Calculated properties

With revM06, we obtain for Ca3MgTe4 (Pm-3m) (remark: doubtful: it includes the strain energy of another functional's geometry) an energy of mixing from CaTe and MgTe in the Fm-3m structure of 42.56 meV/atom.
With optB88-vdW, we obtain for cubic CaMg3Te4 (Pm-3m) an energy of mixing from CaTe and MgTe in the Fm-3m structure of 33.19 meV/atom.